First-principles data

Pca2₁ HfO2 with Si on 12.5% of cation sites, the dopants filling neighbouring cation planes one after another along a, 0 GPa, relaxed Hf28Si4O64 supercell, single domain, 1-axis on the long axis, 3-axis on the polarization vector as defined from cubic fluorite by r2SCAN (remark: not checked against measurements) -> elastic stiffness coefficient c11 (Voigt notation) 339 GPa, elastic stiffness coefficient c22 (Voigt notation) 389 GPa, elastic stiffness coefficient c33 (Voigt notation) 389 GPa, elastic stiffness coefficient c23 (Voigt notation) 142 GPa, elastic stiffness coefficient c13 (Voigt notation) 104 GPa, elastic stiffness coefficient c12 (Voigt notation) 140 GPa
adsorbed H atom on H-precovered Mo(110), precoverage 11.4 × 10¹⁴ cm⁻², lateral cell area: 1.75 nm² by r²SCAN+rVV10//rev-vdW-DF2 (remark: the same calculation in rev-vdW-DF2 missed its lab check on clean surfaces; the clean surface's cell may differ in width) -> change in adsorption energy relative to the clean surface (positive = weaker binding) -0.02 eV
Mg-Ta co-doped wurtzite AlN with 16.7% Mg and 8.33% Ta on the cation sites, zero pressure, one Al36Mg8Ta4N48 SQS, single-domain state by r2SCAN (remark: not checked against measurements) -> elastic stiffness coefficient c11 (Voigt notation) 339 GPa, elastic stiffness coefficient c12 (Voigt notation) 131 GPa, elastic stiffness coefficient c13 (Voigt notation) 110 GPa, elastic stiffness coefficient c33 (Voigt notation) 285 GPa, elastic stiffness coefficient c44 (Voigt notation) 105 GPa
a 5-atom Au cluster on bare TiN(100), lowest form found, unreacted with the surface by PBEsol (remark: the same calculation in r2SCAN+rVV10 missed its lab check; a larger cell may hold a lower, longer shape) -> energy released per atom when isolated adatoms aggregate into the cluster (positive if exothermic) 0.34 eV, detachment energy of one atom to an isolated adatom 0.43 eV, ΔE per atom relative to bulk metal 0.81 eV, mean adsorption energy per atom relative to free atoms (positive = exothermic) 2.92 eV, fragmentation energy into adsorbed clusters of 3 and 2 atoms 1.00 eV
bare Ge(111), with adatoms and rest atoms (2×2), etch step NF3(g) → F (on 1 Ge) + NF2 (near the surface, with no covalent bond to it) (NF3 breaking its N-F bond), A = 1.66 nm² per surface cell by r²SCAN+rVV10 -> ΔE_ZPE for the barrier measured from the adsorbed state -0.05 eV, zero-point energy correction to the transition-state energy, relative to the separated reactants -0.04 eV, zero-point correction to the adsorption energy before reaction 0.01 eV
amorphous HfO2 with 6.7 OH per nm², reaction HfCl4 → HfCl3* + Cl* at a full inhibitor layer of iodoethane (bound by EtI → C2H5* + I*; 1.7 per nm²), 1.19 nm² cell by r²SCAN+rVV10 (remark: one patch of a glass that a learned potential made) -> q_B(reacting O, TS) from Bader charge analysis -1.29 e, q_B(reacting Cl, TS) from Bader charge analysis -0.70 e
clean Cu(111), reaction Hf(NEtMe)4 → C12H31HfN4* + H* (by C-H scission; Hf(NEtMe)4 = tetrakis(ethylmethylamido)hafnium) at a full inhibitor layer of acetic acid (bound by AcOH → C2H3O2* + ½ H2; 6.7 per nm²), slab cell with a surface area of 1.48 nm² by r²SCAN+rVV10 (remark: not checked against measurements; a product has no bond to the surface, and might desorb; the inhibitors move aside, over an unknown barrier) -> reaction energy before product desorption, relative to the separated reactants 1.11 eV
Al3YN4 (space group Cm), C-for-Al substitution, chemically ordered alloy, 2a site, 4 N neighbors, mean bond length 1.96 Å by G0W0@r²SCAN + r²SCAN relaxation energies (remark: the host's gap may be too narrow; not converged with the cell's size; not checked against measurements) -> E(-/+) - E_VBM 2.66 eV